A P–P defect pair (PSi–PSi) in sinoite (Si2N2O) (charge +1, spin 1/2, about C1 symmetry, nucleus: P with 3 N at 1.66 to 1.67 Å, part of the defect and with the most spin) was studied in DD-PBE0 on HSE06 geometries (remark: this charge is never the stable one; the isotropic part lacks core polarization), where its isotropic ³¹P hyperfine coupling a equals 3536 MHz and its axial ³¹P hyperfine coupling b (A∥ = a + 2b) equals 184 MHz.
Within r2SCAN on HSE06 geometries, a P-on-Ga antisite defect (PGa) in GaP (charge +1, spin 1/2, about C3v symmetry, nucleus: P with 3 Ga at 2.34 to 2.35 Å and 1 P at 2.57 Å, with the most spin) (remark: the isotropic part lacks core polarization) is found to have an isotropic ³¹P hyperfine coupling a of 686 MHz and an axial ³¹P hyperfine coupling b (A∥ = a + 2b) of 125 MHz.
Within DD-PBE0 on HSE06 geometries, a P–F defect pair (P_Si–F_i) in 4H-SiC (P63mc) (4H polytype, charge +1, spin 1/2, on the quasi-cubic site of Si, about C1 symmetry, nucleus: P with 4 C at 1.77 to 1.84 Å, part of the defect, 1.77 Å from the atom with the most spin) (remark: this charge is never the stable one; the isotropic part lacks core polarization) is found to have an isotropic ³¹P hyperfine coupling a of -17.2 MHz and an axial ³¹P hyperfine coupling b (A∥ = a + 2b) of -2.89 MHz.
Within r2SCAN on HSE06 geometries, a P–P defect pair (PSi–PSi) in ZrSiO4 (I41/amd) (charge +1, spin 1/2, about Cs symmetry, nucleus: P with 4 O at 1.53 to 1.55 Å, part of the defect, 3.02 Å from the atom with the most spin) (remark: this charge is never the stable one; the isotropic part lacks core polarization) is found to have an isotropic ³¹P hyperfine coupling a of 0.48 MHz and an axial ³¹P hyperfine coupling b (A∥ = a + 2b) of 0.64 MHz.